Calculated properties

| crystal | symmetry | system | functional | remark | result |
|---|---|---|---|---|---|
| one Si atom on free-standing monolayer h-BN with a four-atom hole (one N and its three neighbours) | - | where it lands | HSE06-D3(BJ) on r2SCAN+rVV10 geometries | bonds of the sheet break open | largest antiparallel local magnetic moment (magnitude, within the PAW sphere) 0.61 μ_B; maximum atomic magnetic moment, absolute value integrated over the PAW sphere 0.61 μ_B; calculated E_LUMO − E_HOMO at Γ (68 sheet atoms per periodic cell) 2.19 eV |
| the gas-phase dissociative ionization e⁻ + MnEt(CO)5 → Mn(CO)5⁺ + C2H5 + 2 e⁻ | - | - | r2SCAN-D4//ωB97X-D3(BJ) | not checked against measurements | thermochemical threshold E_th(0 K) 9.48 eV |
| cleavage of the In–N bond by HF in water for the InF2(H2O)-NHIn(OH)2(H2O) cluster model of InN | - | 3 further explicit waters, etchant at 1 mol/L, a path on which the metal first binds the new group | ωB97M-V/C-PCM//B3LYP-D4 | this method missed its lab check; the metal has fewer neighbors than in many solids, so may react far more easily than its film; the metal may hold too few waters; ωB97M-V's barriers on metals are below measured ones; forms with a further bridge, which can be much lower, were left out | activation free energy at 25 °C (largest rise from the reactants or any earlier minimum) 80.0 kJ mol⁻¹; base-10 logarithm of the per-bond Eyring rate in s⁻¹ at 25 °C and an etchant concentration of 1 mol L⁻¹ -1.2 |
| clean (101) surface of anatase TiO2 | - | band of the Mo-O stretch of O bonded to Mo and Ti (one mode per cell) at the reacting site after the step MoO2Cl2 → MoO2Cl* + Cl*, 1.2 nm² cell | PBEsol | the product may have lower forms | ⟨d⟩ of the stretching bonds 1.753 angstrom |
| Cu(dmap) adsorbed on Al/Cu-terminated θ-CuAl2(101) | - | dmap: 1-dimethylamino-2-propoxide | optB88-vdW//rev-vdW-DF2 | the same calculation in rev-vdW-DF2 missed its lab check | reaction energy of formation from solid copper and the gases CH4, H2O, NH3 and H2 2.39 eV |
| ferroelectric orthorhombic HfO2 | - | F(O)-Al(Hf) pair, charge +1, spin 1/2, on the O site with 3 Hf at a mean 2.10 Å, about C1 symmetry, nucleus: F with 2 Hf at 2.10 to 2.24 Å and 1 Al at 2.32 Å, part of the defect, 2.92 Å from the atom with the most spin | DD-PBE0 on HSE06 geometries | a lower, rearranged state exists; the electron may be partly the host's own | isotropic part of the fluorine-19 hyperfine coupling -8.09 MHz; axial component b of the fluorine-19 hyperfine interaction (A∥ = a_iso + 2b) 1.74 MHz; Voronoi atomic spin population ρ -0.002 electrons |
| cubic GaAs | - | point defect Hg(Ga), charge -1, atom: As with 3 Ga at 2.41 Å and 1 Hg at 2.59 Å, 2.6 Å from the defect | r2SCAN ΔSCF | such values missed their lab check; one k-point can split like atoms by about 0.3 eV | As 3d BE shift vs. pristine crystal -0.55 eV; initial-state component of the arsenic 3d XPS chemical shift, referenced to the defect-free host -0.52 eV; final-state contribution to the As 3d core-level shift relative to the perfect crystal -0.03 eV |
| B at a subsurface interstitial site of the Si/Ti-terminated Ti5Si3(0001) surface | - | 2.1 B atoms/nm², most stable site up to 2.15 Å deep | BEEF-vdW on rescaled rev-vdW-DF2 geometries | the same calculation in rev-vdW-DF2 missed its lab check on pure metals | ΔE_abs for BH3(g) → B(abs) + 3/2 H2(g) (negative if exothermic) -2.33 eV; energy relative to the B adatom -2.14 eV |
| corundum (Al2O3) | - | point defect Ru(i), charge +3, spin 1/2, about C1 symmetry, nucleus: Al with 6 O at 1.85 to 1.99 Å, 3.37 Å from the atom with the most spin, the higher in isotropic coupling's size of 2 such | PBEsol on HSE06 geometries | - | Voronoi atomic spin population ρ 0.005 electrons |
| Al2O3 on Si(001) | - | O atom (bonded to 3 Al at 1.84 to 1.88 Å; 3.0 Å from the defect's centre; 6.3 Å into the amorphous Al2O3 from the interface) at an O vacancy (charge +2; 3.8 Å into the amorphous Al2O3 from the interface) in a stack | HSE06 | one small model of the interface; includes a wider rearrangement of the stack; an unsure alignment | ground-state O partial charge from intrinsic atomic orbitals -0.87 e |
| rutile SnO2(110), hydroxylated with 4.7 terminal OH/nm² and 4.7 bridging OH/nm² | - | reaction O-InMe(dmp)* + H2O → O-In(OH)(dmp)* + CH4 (co-reactant's ligand exchange; following O-H* + InMe2(dmp) → O-InMe(dmp)* + CH4; the grafted In is bonded to two OH of the surface; dmp = 3-dimethylaminopropyl), 1.29 nm² cell | rev-vdW-DF2//r2SCAN+rVV10 | r2SCAN+rVV10 missed its lab check on barriers; a higher saddle may lie on the way; a lower path may exist; sensitive to the slab's thickness | activation barrier from the adsorbed state 1.56 eV; saddle-point energy relative to the separated reactants 0.87 eV; reverse reaction barrier relative to the adsorbed product state 1.91 eV |
| wurtzite GaN | P6_3mc | Sn(Ga)-Mn(Ga) pair, net spin 3 μB at charge +2 and 4 μB at charge +1 | HISS + one-dimensional multiphonon theory with HSE06 coupling | the pair isn't bound at some charges; such values missed their lab check badly, and real capture can be far faster | hole capture cross section by direct multiphonon emission at room temperature for the defect in charge state +1 1.1e-16 cm² |
| reaction Al(C2H5)2(EtCp)* → Al(C2H5)(EtCp)* + C2H5* on Al/Ir-terminated IrAl(110) | - | - | harmonic transition-state theory on RPBE//rev-vdW-DF2 | an adsorbate's ring lies on the surface, and has nearly left its metal | log10 of the forward rate coefficient in s⁻¹ at 200 °C 9.0; log10 of the forward rate coefficient in s⁻¹ at 300 °C 9.8; log10 of the forward rate coefficient in s⁻¹ at 400 °C 10.4; log10 of the reverse rate coefficient in s⁻¹ per surface site at 300 °C, for unit coverages of the reacting species 4.8 |
| H at an O vacancy site in amorphous In Sn oxide with In and Sn in the atomic ratio 5:1 | - | Fermi level at the conduction band minimum, against ½O2 and ½H2 | DD-PBE0 | a learned potential made the glass; not checked against measurements | σ of the defect formation energy E^f over all sampled sites for q = +1 0.48 eV |
| solid Yb(C11H21Si2)3 (C11H21Si2 has SMILES C[Si](C)(C)c1cc[c-]([Si](C)(C)C)c1) | - | molecular crystal, space group P21/c, 4 formula units per primitive cell | rev-vdW-DF2 | - | crystal density 1.323 g/cm3; lattice constant along the unique axis 13.459 angstrom |
| wurtzite ZnO | P6_3mc | Li(i)-Ag(Zn) pair, charge +1, spin 1/2, about Cs symmetry | r2SCAN on HSE06 geometries | - | sum of Ag atomic spin populations 0.33 electrons; sum of Li atomic spin populations 0.00 electrons; sum of O atomic spin populations 0.61 electrons; sum of Zn atomic spin populations 0.07 electrons |